| crystal | symmetry | method | elastic Debye temperature [K] |
|---|---|---|---|
| Sr$_2$Si$_2$S$_3$O$_3$ | #69 | SevenNet-l3i5 (machine-learned potential) | 516.5 |
| LaZnGa$_3$ | #11 | DFT-PBEsol | 311.4 |
| ordered NbCoSi$_{0.75}$Ge$_{0.25}$ | #215 | DFT-HSE06 | 556.0 |
| TiRuPtAl | #99 | DFT-PBEsol | 388.0 |
| MgAg$_2$GeS$_4$ | #82 | DFT-PBEsol | 244.2 |
| BaSrZrTiO6 | F-43m | DFT-PBEsol | 585.5 |
| ordered Ba$_{0.5}$Ca$_{0.5}$O | #123 | SevenNet-0 (machine-learned potential) | 366.1 |
| Sr2ScBiO6 | P21/c | DFT-PBEsol | 471.6 |
| AlGaTe$_5$ | #82 | DFT-HSE06 | 180.1 |
| ordered Sr$_{0.5}$Ca$_{0.5}$Cu$_2$O$_3$ | #25 | SevenNet-0 (machine-learned potential) | 335.8 |
| LaIr$_2$Al$_3$ | #63 | DFT-PBEsol | 308.3 |
| Cu$_2$SnSeTe$_2$ | #36 | PET-OMAD-S (machine-learned potential) | 186.8 |
| Cs$_5$CuAs$_2$ | #166 | DFT-PBEsol | 114.1 |
| Mg$_3$BN$_3$ (magnesium boron nitride) | #176 | DFT-PBEsol | 850.9 |
| Mg$_2$Hg$_4$S$_2$Te$_3$Se | #1 | DFT-HSE06 | 171.3 |
| ordered Hg$_{0.5}$Zn$_{0.5}$S | #31 | DFT-PBEsol | 232.1 |